First-principles data

Within r2SCAN meta-GGA, Sb on Ta's site in TiTaN2 in I41/amd (an ordered alloy) is found to have a Bader charge of Sb of 2.20 e, a magnetic moment of Sb of 0 μB, a relaxation volume of 6.6 Å³ and a shortest Sb-N distance of 2.15 Å.
Within HSE06 hybrid DFT, a substitutional N impurity at the O site paired with a substitutional Al impurity at the Zr site in ZrHfO₄ in No. 7 (polar orthorhombic phase, Hf and Zr in alternate (001) planes, charge -1, spin 1/2, on the O site with 1 Hf and 2 Zr at a mean 2.11 Å, about C1 symmetry, nucleus: O with 2 Zr at 2.02 to 2.20 Å and 1 Hf at 2.12 Å, 2.7 Å from the atom with the most spin) is found to have a principal ¹⁷O hyperfine value (smallest in size) of -6.42 MHz, a principal ¹⁷O hyperfine value (middle in size) of -6.54 MHz, a principal ¹⁷O hyperfine value (largest in size) of -27.5 MHz and a core-polarization part of the isotropic ¹⁷O hyperfine coupling of 5.65 MHz.
a Ga vacancy decorated with H near the interface of a SiO₂ overlayer on the polar faces of GaN (depth 3.3 Å in the GaN, Ga-polar (0001) face against SiO₂, interface 1) was studied in r2SCAN meta-GGA (remark: one site in one model; this method missed its lab check), where its N-H bond length (charge state -2) equals 1.031 Å, its harmonic N-H stretch wavenumber (charge state -2) equals 3280 cm-1, its anharmonic N-H stretch wavenumber (charge state -2) equals 3104 cm-1, its harmonic N-D stretch wavenumber (charge state -2) equals 2397 cm-1 and its anharmonic N-D stretch wavenumber (charge state -2) equals 2303 cm-1.
Within ωB97M-V//ωB97X-D3(BJ), gaseous Nb(tBu)Cl4 (name: (tert-butyl)tetrachloroniobium) (remark: not checked against measurements) is found to have a vertical ionization energy of 9.75 eV, an adiabatic ionization energy (the cation is in loosely held pieces) of 7.35 eV, a vertical electron affinity of 2.57 eV, an adiabatic electron affinity of 2.96 eV and an anion vertical detachment energy of 3.17 eV.
Within ωB97M-V/C-PCM//B3LYP-D4, the oxidation of the Si–Ge linkage in the SiGe model compound Si(OH)₃–Ge(SiH₃)₃ with AcOOH in H2O (3 additional explicit water molecules, 1 M etchant, stepwise oxidation) (remark: this method missed its lab check; ωB97M-V's barriers for Ge and SiGe are far above those from measured etch rates) is found to have a Gibbs energy barrier at 25 °C (largest rise from the reactants or any minimum reached first) of 80.8 kJ/mol and a log10 of the Eyring rate per bond in s⁻¹ (25 °C, 1 mol/L of etchant) of -1.4.
The Se–vacancy pair moving on the As sublattice in CuAu-I ordered GaInAs₂ in No. 115 (an ordered alloy, path: the lowest for long-range travel within one plane, charge +2) was studied in r2SCAN meta-GGA (remark: the pair may not be bound; not checked against measurements), where its migration barrier equals 2.45 eV.
A substitutional In impurity at the Ga site paired with a substitutional Be impurity at the Ga site in β-Ga₂O₃ (charge 0, spin 1/2, on the Ga site with 4 O at a mean 1.84 Å and the Ga site with 6 O at a mean 2.00 Å, about C1 symmetry, nucleus: Be with 4 O at 1.61 to 1.84 Å, part of the defect, 1.84 Å from the atom with the most spin) was studied in HSE06 hybrid DFT, where its principal ⁹Be hyperfine value (smallest in size) equals 0.53 MHz, its principal ⁹Be hyperfine value (middle in size) equals 3.99 MHz and its principal ⁹Be hyperfine value (largest in size) equals 4.22 MHz.
the loss of one O atom from adsorbed RuO₄ to the Ru(0001) surface, leaving RuO₃* and O*, at a CH₃ precoverage of 5.9 per nm² (1.02 nm² surface supercell) was studied in optB88-vdW//rev-vdW-DF2 (remark: the same calculation in rev-vdW-DF2 missed its lab check on clean surfaces' barriers; any barrier to entering the layer is left out), where its energy of the transition state relative to the gas-phase reactant equals -3.96 eV.
A substitutional Au impurity at the La site in hexagonal La₂O₃ in No. 164 was studied in r2SCAN with HSE06 band edges (remark: a further charge may be stable; the carriers may be the host's own; a charge may not be stable), where its highest stable charge equals 4 e.
Within HSE06 hybrid DFT, interstitial H near the interface of SiO2 on relaxed Si0.25Ge0.75(001) (0.6 Å into the Si0.25Ge0.75 from interface 2, bonded to 2 Si at charge +1, bonded to 1 Si at charge -1, Fermi level at the VBM of Si0.25Ge0.75, against H2 molecules) (remark: one site in one model; its rebonding leaves an atom further out short of a bond; not checked against measurements) is found to have a formation energy (charge 0) of 1.45 eV and a formation energy (charge -1) of 1.41 eV.
Within RPBE//r2SCAN+rVV10, the removal of one surface atom as H2O(g) on initially bare amorphous Al2O3, after adsorbing 7.2 HCl per nm² (1.11 nm² cell) (remark: not checked against measurements; a rebuilt layer, which a real surface needn't reach; an upper bound; one patch of a glass that a learned potential made) is found to have a removal energy (at the easiest site found, with any ligands taken from the surface) of 0.44 eV.
Within PBEsol ΔSCF on r2SCAN+rVV10 geometries, a surface Zn atom (bonded to 4 O; 1.3 Å below the adsorbate-free surface's top heavy atom; one of 2 alike) beside intact adsorbed NH3 on hydroxylated wurtzite ZnO(0001) (5.6 bridging OH/nm²) (adsorbed at an areal density of 0.92/nm²) (remark: the slab has an unscreened polarization field; the slab's own field lowers the top's lines by roughly 0.2 eV against the substrate's; its calibration, in a metal, may not carry over; a bond of the surface opens) is found to have a core-level Zn 2p3/2 binding energy (from the vacuum level of the adsorbate-free surface, calibrated to one measured line) of 1024.44 eV.
Within DD-PBE0 on HSE06 geometries, La on Hf's site next to interstitial Li in monoclinic HfO2 in P21/c (charge +1, spin 1/2, about C1 symmetry, nucleus: O with 1 Li at 2.02 Å, 2 Hf at 2.03 to 2.11 Å, 1 O at 2.13 Å and 1 La at 2.45 Å, 2.13 Å from the atom with the most spin) is found to have an isotropic ¹⁷O hyperfine coupling a of -54.1 MHz, an axial ¹⁷O hyperfine coupling b (A∥ = a + 2b) of -61.4 MHz, a quadrupole coupling eQVzz/h of ¹⁷O of -5.47 MHz and a net spin on the atom (in its Voronoi cell) of 0.366 electrons.
A substitutional Ir impurity at the Ti site in TiB₂ in No. 191 was studied in PBEsol on r2SCAN geometries (remark: not checked against measurements; may not be converged with the cell's size), where its solution energy (against bulk Ir and bulk Ti) equals 5.12 eV.
Within r2SCAN meta-GGA, Pt on Nb's site in NbSi2 in P6222 is found to have a Bader charge of Pt of -1.07 e, a magnetic moment of Pt of 0 μB, a relaxation volume of -2.4 Å³, a shortest Pt-Si distance of 2.62 Å and a shortest Pt-Nb distance of 3.24 Å.
Within binary-encounter-Bethe (BEB) theory on G0W0 levels//ωB97X-D3(BJ), gaseous ZnH(OEt) (name: ethoxohydridozinc) (remark: not checked against measurements) is found to have an electron energy at the peak of the ionization cross section of 86 eV.
A surface Co atom (bonded to 9 Co, and to N of the adsorbate; 0.2 Å above the adsorbate-free surface's top heavy atom) beside intact adsorbed NH3 on bare Co(0001) (coverage 1.19 per nm²) was studied in RPBE ΔSCF on r2SCAN+rVV10 geometries (remark: about the mean of a spin-split line), where its core-level Co 2p3/2 binding-energy shift (relative to the substrate's own line) equals -0.10 eV.
a ferroelectric o-phase (Pca21) HfO₂ (111) layer between two grounded Ru (0001) contacts (6 cation planes thick, hcp Ru strained to fit the film, abrupt single-domain model, polarization counted from cubic fluorite, polarized from bottom to top, with one O vacancy just above cation plane 4 from the bottom (by its place in the cubic fluorite), on a site that is threefold in the bulk, one per 45 Å², neutral cell, planes counted from the interface that the polarization points away from) was studied in r2SCAN+rVV10 (remark: not checked against measurements; the defect may be spread over several sites), where its defect-induced band shift relative to the Fermi level in cation plane 1 equals -0.34 eV, its defect-induced band shift relative to the Fermi level in cation plane 2 equals -0.80 eV, its defect-induced band shift relative to the Fermi level in cation plane 3 equals -1.23 eV, its defect-induced band shift relative to the Fermi level in cation plane 4 equals -0.98 eV, its defect-induced band shift relative to the Fermi level in cation plane 5 equals -0.60 eV and its defect-induced band shift relative to the Fermi level in cation plane 6 equals -0.12 eV.
Sn₅Cu₆ in No. 15 (η′-phase structure, axes b < c < a, β = 98°, in shear on (110) along [-110], other stresses relaxed) was studied in r2SCAN meta-GGA, where its true shear stress (at 19.2% shear strain) equals 6.27 GPa, its true shear stress (at 21% shear strain) equals 6.20 GPa and its true shear stress (at 24.5% shear strain) equals 3.33 GPa.
Within HSE06 hybrid DFT, an O vacancy with added NH near the interface of HfO2/SiO2 on Si(001) (0.1 Å into amorphous SiO₂ from interface 1, the upper Si(001) face against SiO₂) (remark: one site in one model; shallow levels aren't counted) is found to have a stable charge across the gap of Si of 0.00 e.
Within CCSD(T)//ωB97X-D3(BJ), the reaction Ta(SiH₃)F₄(g) → TaF₄(g) + SiH₃(g) (remark: not checked against measurements) is found to have a bond dissociation energy at 0 K of 2.31 eV.
Within r2SCAN+rVV10//rev-vdW-DF2, the sublimation 1/2 In2(C8H18As)2(Et)4(s) → InAsC12H28(g) (C8H18As has SMILES CC(C)(C)[As-]C(C)(C)C) (molecular solid, P2/c, 2 f.u. per primitive cell) (remark: the same calculation in rev-vdW-DF2 missed its lab check on differences between like compounds) is found to have a sublimation enthalpy at 298 K of 172.4 kJ/mol.
Within TASK, C_i near the interface of nitrided SiO₂ with polar-face 4H-SiC (1.8 Å into the amorphous SiO2 from interface 1, the Si face, (0001), of 4H-SiC against nitrided SiO2, bonded to 1 C + 1 H at charge +2, bonded to 1 C + 2 Si at charge -2) (remark: one site in one model; the defect moves or rebonds away from this site; not converged with the cell's size; the same calculation in HSE06 missed its lab check) is found to have an effective correlation energy U (charge -1) of -0.11 eV.
Within r2SCAN with half a core hole, an O atom (neighbours Zn at 2.06 Å (which has 4 O), In at 2.14 Å (6 O), In at 2.20 Å (5 O), In at 2.22 Å (5 O); 2.68 Å from the defect) at an O vacancy (charge +2; the missing O was bonded to 2 In and 2 Zn; nearest metals Zn at 2.2 Å, In at 2.5 Å, Zn at 2.6 Å, In at 2.7 Å and Zn at 3.6 Å) in amorphous 3:1:1 indium-gallium-zinc oxide (spectrum broadened by 1 eV, photon energies calibrated using the experimental ZnO peak) (remark: such values missed their lab check; a learned potential made the glass) is found to have an onset of the O K-edge absorption (where the cross-section reaches 0.25 Mb) of 531.39 eV, a centroid of the O K-edge absorption (over 528 to 548 eV) of 538.08 eV, a peak energy of the O K-edge absorption (1st of 3 peaks) of 534.0 eV, a peak energy of the O K-edge absorption (2nd of 3 peaks) of 537.3 eV and a peak energy of the O K-edge absorption (3rd of 3 peaks) of 539.0 eV.
Within r2SCAN ΔSCF on r2SCAN+rVV10 geometries, a surface Si atom (bonded to 3 Si, and to N of the adsorbate; 1.7 Å below the adsorbate-free surface's top heavy atom) beside reacted Al(NMe2)3 (turned into C6H18AlClN3 (with Cl from the slab, on Si)) on Si(100)-(2×1) with the dangling bond of every dimer atom saturated by one Cl (adsorbed at an areal density of 0.85/nm²) (remark: its lab check passed, but had no case like this; other products may be lower; less sure, as electrons probably drifted into a level that the hole pulls down) is found to have a core-level Si 2p3/2 binding energy (from the vacuum level of the adsorbate-free surface, calibrated to one measured line) of 105.82 eV, a core-level Si 2p3/2 binding-energy shift (relative to the substrate's own line) of 0.90 eV and a final-state (screening) part of the Si 2p3/2 shift (relative to the substrate's own line) of 0.20 eV.
Within r2SCAN+rVV10, a Cl atom (in ClMoO2; bonded to Mo) of the adsorbed product of the step MoO2Cl2 → MoO2Cl* + Cl* on bare (111)-oriented gold surface (adsorbed at an areal density of 0.86/nm²) (remark: the real surface's full reconstruction is left out; the product may have lower forms) is found to have a bond length Cl-Mo of 2.26 Å and a height above the adsorbate-free surface's top heavy atom of 3.5 Å.
Within r2SCAN meta-GGA, In:ZrO₂ in the antipolar Pbca phase, 6.25 cation% In, with compensating V_O on 1.56% of O sites (epitaxial constraint: polar phase (111), biaxial strain -2%, orientation of lowest energy for this phase, 1 SQS, Zr₃₀In₂O₆₃) (remark: not checked against measurements) is found to have a shortest edge of the pseudocubic cell of 5.027 Å, a middle edge of the pseudocubic cell of 5.082 Å and a longest edge of the pseudocubic cell of 5.233 Å.
the reaction Ir(MeCp)(cod)* + O* → Ir(cyclo[CCH2CH2CHCHCH2CH2CH])(MeCp)* + OH* on Ir(111) precovered with 7.4 O per nm² (1.61 nm² cell, cod: 1,5-cyclooctadiene) was studied in harmonic transition-state theory on r2SCAN+rVV10//rev-vdW-DF2 (remark: the same calculation in rev-vdW-DF2 missed its lab check on clean surfaces' barriers; includes a transfer of charge that depends on the cell, and is probably overstated; may be too fast, as any rise to the separated fragments isn't counted), where its log10 of the forward rate constant in s⁻¹ (200 °C, per site at unit coverages) equals 0.5, its log10 of the forward rate constant in s⁻¹ (300 °C, per site at unit coverages) equals 2.8 and its log10 of the forward rate constant in s⁻¹ (400 °C, per site at unit coverages) equals 4.4.
Within ωB97X-D3(BJ), the product complex of the gas-phase protolysis Co(EtCp)2 + CH3OH → Co(CH3O)(EtCp) + EtCpH (doublet; EtCpH: 1-ethylcyclopentadiene) is found to have an entropy at 298 K and 1 bar relative to the separated reactants of -163.8 J/(mol K), a total Hirshfeld charge on the first reactant's atoms of 0.22 e and a net spin population on the first reactant's atoms of 0.92.
Within optB88-vdW//rev-vdW-DF2, adsorbed Al(C₂H₅)₃ on the aluminum-terminated (110) surface of Al₃Ta already bearing 5.0 C₂H₅ per square nanometer (1.4 nm² surface supercell) (remark: the same calculation in rev-vdW-DF2 missed its lab check on clean surfaces; it may split as it lands) is found to have an adsorption energy (negative if bound) of -0.79 eV.
Within HSE06 on r2SCAN geometries, an interstitial Sb in organosilicate glass (SiCOH) where methyl groups number one-third of the Si atoms (charge state q = -1, electron chemical potential at midgap, average over the cells' most stable sites) (remark: not checked against measurements; the glass is a bond-switching model) is found to have a solution energy (against a free Sb atom) of 1.68 eV.
Within HSE06 hybrid DFT, a regular O atom (as a self-trapping site) near the interface of SiO2 on Si3N4 (2.5 Å into the amorphous SiO2 from interface 1, at a site bonded to 2 Si, Fermi level at the VBM of amorphous Si3N4) (remark: one site in one model; not checked against measurements) is found to have a formation energy from the neutral site as built (charge 0) of 0.00 eV.